Calculated properties

HSE06 on r2SCAN geometries gives tetragonal SnO2 (P42/mnm) with 3.12% of the O atoms replaced by Se (1.7×10²¹ cm⁻³) (neutral dopants in periodic images, cell of undoped host at r2SCAN, C_s, no SOC) (remark: not checked against measurements; another form is close in energy, and other methods may prefer it; other states lie between the host-like edges) a calculated bandgap from the top of the filled bands to the bottom of the empty bands in the doped cell, on the sampled k-mesh of 2.032 eV. HSE06 on r2SCAN geometries predicts that an O atom (bonded to 1 In, 1 Ga and 1 Zn at 1.83 to 2.17 Å) in amorphous In-Ga-Zn-O (In:Ga:Zn = 1:3:6) (defect-free quenched configuration #6) (remark: such values missed their lab check; a learned potential made the glass) has a NQCC C_Q for ¹⁷O of 5.01 MHz. r2SCAN gives an O atom (bonded to 1 In, 1 Ga and 1 Zn; 3.48 Å from the defect) at an O vacancy with one H 4.0 Å away (charge -1; as H on metal; the missing O was bonded to 2 In and 1 Ga; the metals nearest to the vacant site are Zn at 1.7 Å, In at 2.0 Å, In at 2.5 Å, Zn at 3.0 Å and Ga at 3.5 Å) in a-InGaZnO4 (cooling rate 270 K/ps) (remark: such values missed their lab check; a learned potential made the glass; it may ionize in a larger cell; metals trap two of the electrons, and in HSE06 such forms are almost never as stable as charge +1; the sign means little, as η is near 1) a NQCC C_Q for ¹⁷O of 3.80 MHz and a quadrupolar asymmetry of 0.92. r2SCAN+rVV10 gives a 2-atom Co cluster on hydroxylated monoclinic HfO2(-111), with 2.3 terminal OH and 2.3 bridging OH per nm² (lowest-energy structure found, unreacted with the surface) (remark: this method missed its lab check) a binding energy per atom relative to isolated adatoms (positive = bound) of 0.58 eV, an adatom detachment energy (one atom, final state an isolated adatom) of 1.17 eV and an average energy per atom needed to remove all atoms of the cluster from the surface to vacuum as free atoms of 2.69 eV. r2SCAN-D4/SMD//B3LYP-D4 predicts that the oxidation of SiH-H at its Si-H bond, on an edge of an H-capped ten-atom cage cluster of silicon mimicking the (100) face, by H2O2 with NH3 in aqueous solution (3 more explicit waters, c(etchant) = 1 mol/L, etchant preassembled, oxidation in multiple steps) (remark: this method missed its lab check) has a G(reactant complex) − G(separated reactants) at 25 °C of 31.2 kJ/mol, a free energy of the Si–O bond-forming transition state TS1 relative to the isolated reactants at 25 °C of 60.5 kJ/mol, a Gibbs free energy of the intermediate (adduct) relative to the separated reactants at 25 °C of 42.8 kJ/mol, a G(TS2) − G(separated reactants) for H–O bond making, Si–H and O–O bond breaking and H transfer at 25 °C of 59.7 kJ/mol and a ΔG(separated reactants → product complex) at 25 °C of -391.4 kJ/mol. r2SCAN gives an O atom (bonded to 2 In and 2 Zn; 3.39 Å from the defect) at an O vacancy holding one H (charge +1; as H on metal; the missing O was bonded to 3 In and 1 Zn; nearest metals In at 2.0 Å, In at 2.3 Å, Zn at 2.6 Å, In at 2.7 Å and In at 3.6 Å) in amorphous In-Zn oxide (In:Zn = 1:3) (remark: such values missed their lab check; a learned potential made the glass) a NQCC C_Q for ¹⁷O of 2.61 MHz and a quadrupolar asymmetry of 0.69. r2SCAN gives P migration by the interstitial mechanism in Pd in Fm-3m (at the highest saddle for diffusion in three dimensions, P next to 6 Pd) (remark: run without spin, though r2SCAN would give the crystal moments) a d_min(P-Pd) of 2.06 Å, a distance between the P atom and the closest Pd site of the perfect lattice of 1.38 Å and a P jump distance of 2.77 Å. ωB97X-D3(BJ) gives a reaction intermediate of Pt(CH2CHCH2)2 + Si2H6 → PtH(CH2CHCH2) + CH2CHCH2SiH2SiH3 (ligand exchange, gas phase) (singlet state, reacting bonds present: old Pt–C and new Pt–H only) a length of the Pt–C bond that is cleaved in the reaction of 2.17 Å, a Mayer bond order for the platinum–carbon bond that undergoes cleavage in the reaction of 1.52, a length of the Si–H bond that is cleaved in the reaction of 2.49 Å, a Mayer bond order for the silicon–hydrogen bond that undergoes cleavage in the reaction of 0.13, a r_Pt–H (bond formed during the reaction) of 1.58 Å and a Mayer bond index of the Pt-H bond that the reaction creates of 0.79. rev-vdW-DF2 predicts that Ti(C6H6)2(ads) → Ti(C6H6)(ads) + C6H6(ads) on Si-terminated TiSi2(111) (C54 phase) precovered with 3.9×10¹⁴ N(CH3)2 per cm² (A = 1.82 nm²) (remark: the barrier may be too high, as the path starts above the reactants' lowest state; the layer rearranges into a higher form than its reference, and a lower one may exist; the search may have missed a lower arrangement of the layer; DFT didn't follow the whole path) has a length of the breaking Ti-C bond in the transition state of 2.29 Å, a magnitude of the TS imaginary frequency with the slab atoms held fixed of 117 cm⁻¹, a q_Bader(ads) at the TS of 0.39 e and a zero-point energy contribution to the forward activation barrier of 0.04 eV. r2SCAN on r2SCAN+rVV10 geometries predicts that the reaction Si-O + H2S → Si-SH + H-O of one molecule with one Si-O bond in amorphous La2Si2O7 (at one 1.65 Å bond picked for a low transition state, with the attacked Si bonded to 4 O, and the leaving O to 1 Si and 2 La at angles of 96° and 108° to the bond) (remark: the same calculation in r2SCAN+rVV10 missed its lab check on reaction energies; a learned potential made the glass; other bonds change too; the search is unsure in glasses with a metal; the molecule falls apart with no barrier; the attacked bond doesn't fully break) has a reaction energy relative to the gas-phase molecule and the pristine glass (negative = exothermic) of 1.27 eV. r2SCAN gives a W atom (bonded to 1 O at 2.31 Å and 8 W at 2.67 to 3.33 Å; 2.7 Å from the defect's centre; 0.3 Å outside the electrode's outer plane) at Si on Hf's site (2.8 Å into the monoclinic HfO2(010) from the electrode's outer plane) in a stack of monoclinic HfO2(010) between W(110) electrodes (remark: one small model of the interface; includes a wider rearrangement of the stack; atoms move off their sites) a Bader atomic charge Q_B(W) in the electronic ground state of 0.19 e. r2SCAN+rVV10 gives the reaction O-H* + O-Zr(NEt2)3* → (O)2Zr(NEt2)2* + HNEt2 (later ligand exchange; following O-H* + Zr(NEt2)4 → O-Zr(NEt2)3* + HNEt2; the grafted Zr is bonded to two O of the surface) on hydroxylated monoclinic ZrO2(-111), with 4.5 bridging OH per nm² (1.33 nm² cell) (remark: other bonds change too) a zero-point correction to ΔE_rxn to the separated products of 0.02 eV. r2SCAN predicts that a Ga atom (bonded to 5 O at 1.88 to 2.05 Å) in amorphous In-Ga-Zn oxide (In:Ga:Zn = 2:1:2) (defect-free, quenched sample 6) (remark: such values missed their lab check; a learned potential made the glass) has a C_Q (e²qQ/h) of ⁷¹Ga of -13.2 MHz and a quadrupolar asymmetry of 0.76. ωB97M-V//ωB97X-D3(BJ) predicts that gaseous ZrCl3(NiPr2) (name: trichloro(diisopropylamido)zirconium) (remark: not checked against measurements) has an ionization energy without geometry relaxation of 8.84 eV, an adiabatic ionisation potential (AIP) of 8.26 eV, a vertical EA of 0.45 eV, an electron affinity E(optimized neutral) − E(optimized anion) of 1.08 eV and an anion VDE of 1.62 eV. r2SCAN+rVV10 predicts that a parallel bilayer of MoSi2N4 with its upper layer shifted 5/12 of the cell's long diagonal from AbBcBbA AbBcBbA stacking (at +2% biaxial strain, sites lettered from the bottom, anions in capitals, AbBcBbA BcCaCcB is at 1/3) (remark: not checked against measurements) has an energy referenced to the AbBcBbA BcCaCcB stacking configuration of 8.04 meV per unit cell, an interlayer separation measured between the facing planes of atoms of 3.034 Å and an electrostatic potential offset between vacuum plateaus (top minus bottom) of 106.9 mV. optB88-vdW//rev-vdW-DF2 gives SiH3SiH2 adsorbed on Si-terminated CoSi2(111) precovered with 1.8 PF3 per nm² (1.12 nm² cell) (remark: the same calculation in rev-vdW-DF2 missed its lab check on clean surfaces; an adsorbed state may be short-lived; a bond is so stretched that an adsorbate may be little more than its pieces) a change in adsorption energy relative to the clean surface (positive = weaker binding) of 0.27 eV. r2SCAN gives the Sc–Ge complex (Sc_Al–Ge_Al) in wurtzite AlN (defect charge of -1) (remark: such values missed their lab check) an initial-state ΔBE(N 1s) vs. defect-free crystal (single atom at r = 5.7 Å from defect center) of -0.70 eV. r2SCAN+rVV10 gives a wurtzite-type Al0.75Y0.25N(0001) capacitor with Ta-terminated TaC(111) electrodes at zero bias (film thickness 8 cation layers, ordered zigzag chains of the minor cation, B1-TaC constrained to the film's in-plane lattice, abrupt junctions, one domain, polarization towards the junction considered) (remark: not checked against measurements; the electrode is strained by up to 6.2%) a density of atomic contacts across the interface between film-side N and electrode-side Ta of 2.7 per nm², a minimum distance between N in the film and Ta in the electrode of 2.34 Å, a ⟨d⟩ of N(film)–Ta(electrode) contacts of 2.34 Å, a density of atomic contacts across the interface between film-side Al and electrode-side Ta of 24.2 per nm², a minimum distance between Al in the film and Ta in the electrode of 2.92 Å and a ⟨d⟩ of Al(film)–Ta(electrode) contacts of 3.02 Å. r2SCAN gives an O atom (neighbours Ga at 1.85 Å (which has 4 O), Zn at 1.96 Å (4 O), In at 2.17 Å (6 O), In at 2.43 Å (4 O); 3.01 Å from the defect) at an O vacancy with one H 2.5 Å away (charge -1; as H on metal; the missing O was bonded to 3 In and 1 Ga; the metals nearest to the vacant site are Ga at 1.6 Å, In at 2.1 Å, In at 2.2 Å, In at 2.4 Å and In at 3.6 Å) in amorphous In-Ga-Zn oxide (In:Ga:Zn = 10:1:1) (remark: not checked against measurements; a learned potential made the glass; the structure isn't a minimum in HSE06; metals trap two of the electrons, and in HSE06 such forms are almost never as stable as charge +1; without the cell's charged background, about 0.2 eV higher per unit of positive charge; with the core hole its sign may differ) an initial-state O 1s core-level shift (CLS) from the mean O binding energy in the defect-free film of 0.10 eV and a defect-induced initial-state shift in the O 1s binding energy of the same atom of -0.49 eV. HSE06 predicts that a vacancy of Al in zinc-blende AlAs in F-43m (net spin 2 μB at charge -1 and 1 μB at charge -2) (remark: the spin is unsure) has a trap level E_t − E_v (−1/−2) of 1.04 eV and a trap depth E_c − E_t (−1/−2) of 1.04 eV. PBEsol predicts that the Co monomer on Ru(0001) with a quarter of the first-layer atoms replaced by Ge (remark: the added element's arrangement is assumed) has a nearest-neighbor Ru distance at the lowest-energy site of 2.32 Å, an adatom z coordinate at its ground-state site, with the clean surface's topmost atom at z = 0 of 1.52 Å, a Bader charge at the lowest-energy site of 0.10 e and an unsigned Hirshfeld spin moment of the adatom in its ground-state adsorption site of 1.65 Bohr magnetons. HSE06 gives Ga on Si's site next to interstitial Li in α-quartz SiO2 in P3221 (in its lowest form at each charge) (remark: not checked against measurements) a trap level E_t − E_v (+1/0) of 0.36 eV, a d(E_T − E_V)/dp, +1/0 level of 18 meV/GPa and a d[E_C − ε(+1/0)]/dP of 87 meV/GPa. PBEsol on HSE06 geometries gives Ti on Hf's site next to interstitial H in HfSiO4 in I41/amd (charge 0, spin 1/2, about C1 symmetry, nucleus: O with 1 Si at 1.62 Å, 1 Hf at 2.11 Å and 1 Ti at 2.17 Å, 2.17 Å from the atom with the most spin) a Fermi contact hyperfine coupling a_iso of ¹⁷O of 2.36 MHz, a ¹⁷O dipolar hyperfine coupling T (A∥ = a_iso + 2T) of -0.77 MHz and a Voronoi spin population of the atom of 0.000 electrons. B3LYP-D4/C-PCM predicts that the first transition state for cleavage of the Si-N bond in the silicon nitride cluster model Si(NH2)2(OH)-NH2 by aqueous H2F3⁻ (3 further explicit waters, etchant at 1 mol/L, associative path; at this point: Si-F forms) has a r(Si–N_leaving) of 1.719 Å, an imaginary frequency magnitude of 137 cm⁻¹, a length of the forming Si–F bond of 2.430 Å and an angle between the forming bond and the leaving-group bond of 78 degrees. PBEsol ΔSCF on r2SCAN+rVV10 geometries gives a C atom (in CO; bonded to O, and to 2 Pt of the surface) of the adsorbed product of the step CoCp(CO)2 → Co(C5H5)(CO)* + CO* on Pt(111) (clean surface) (at a coverage of 0.94/nm²) (remark: its lab check passed, but had no case like this; not fully relaxed in its magnetic state; the product may have lower forms) a C 1s BE (vs. E_F, one-point calibration to experiment) of 286.15 eV. RPBE on r2SCAN geometries gives Os diffusion via vacancies in NiAl intermetallic in Pm-3m (starting from an Os_Al–V_Al pair, whose minimum-energy arrangement puts Os on the Ni sublattice) (remark: not checked against measurements; a lower, disordered structure isn't counted; an upper bound; activation energies built on it missed their lab check) an E_m (3D) of 1.95 eV and a highest saddle-point energy for solute jumps, relative to the most stable solute–vacancy pair of 1.26 eV. LAK on r2SCAN geometries predicts that an O atom (bonded to 1 In and 3 Zn; 2.69 Å from the defect) at interstitial H (charge -1; as H on metal; nearest metals Zn at 1.6 Å, In at 1.9 Å, Zn at 2.2 Å, Zn at 3.1 Å and In at 3.2 Å) in amorphous In-Zn oxide (In:Zn = 1:5) (remark: such values missed their lab check; a learned potential made the glass; usually not the lowest form at this charge; includes a lasting rearrangement of the glass) has a NQCC C_Q for ¹⁷O of -2.18 MHz. HSE06 on r2SCAN geometries predicts that an O atom (bonded to 2 In and 1 Zn; 3.48 Å from the defect) at an O vacancy holding one H (charge -1; as H on metal; the missing O was bonded to 2 In and 1 Ga; nearest metals Zn at 1.6 Å, Ga at 1.7 Å, In at 2.3 Å, In at 2.5 Å and In at 3.7 Å) in amorphous In-Ga-Zn-O (In:Ga:Zn = 1:2:1) (remark: such values missed their lab check; a learned potential made the glass; metals trap two of the electrons, and in HSE06 such forms are almost never as stable as charge +1) has a NQCC C_Q for ¹⁷O of -2.99 MHz. r2SCAN on HSE06 geometries predicts that the O–C complex (O_N–C_N) in hexagonal BN (at the measured lattice, charge +1, spin 1/2, about Cs symmetry, nucleus: O with 3 B at 1.47 to 1.50 Å, part of the defect, 2.54 Å from the atom with the most spin) has a nuclear quadrupole coupling constant of ¹⁷O of 4.78 MHz and a Voronoi spin population of the atom of 0.007 electrons. r2SCAN+rVV10 predicts that a wurtzite-type Ga0.67Sc0.33N(0001) capacitor with C-terminated TiC(111) electrodes at zero bias (8 cation planes thick, ordered alloy with zigzag chains of the rarer cation, rock-salt TiC strained to fit the film, single domain, at the interface that the polarization points away from) (remark: not checked against measurements; the electrode is strained by up to 6.3%; an electrode reconstructed; an interface reacted) has a density of atomic contacts across the interface between film-side N and electrode-side Ti of 10.6 per nm², a minimum distance between N in the film and Ti in the electrode of 2.02 Å, a ⟨d⟩ of N(film)–Ti(electrode) contacts of 2.05 Å, a density of atomic contacts across the interface between film-side Sc and electrode-side C of 10.6 per nm², a minimum distance between Sc in the film and C in the electrode of 2.29 Å and a ⟨d⟩ of Sc(film)–C(electrode) contacts of 2.43 Å. r2SCAN+rVV10 predicts that the reaction N-SiH3* + N2H4 → N-SiH2(NHNH2)* + H2 (co-reactant's ligand exchange; following N-H* + SiH3(NiPr2) → N-SiH3* + HNiPr2; the grafted Si is bonded to one NH of the surface) on β-Si3N4(0001) with NH2 at 6.0 × 10¹⁴ cm⁻² and NH at 6.0 × 10¹⁴ cm⁻² (simulation cell of area 1.50 nm²) has a new Si-N bond length in the product of 1.74 Å and a new H-N bond length in the product of 1.01 Å. PBE0-D3(BJ)//ωB97X-D3(BJ) predicts that the gas-phase dissociative electron attachment e⁻ + NiF(iPr-amd) → Ni(iPr-amd)⁻ (rearranged) + F (iPr-amd: N,N'-diisopropylacetamidinato) (remark: not checked against measurements; lacks the spin-orbit correction) has a 0 K thermochemical threshold energy of 4.54 eV.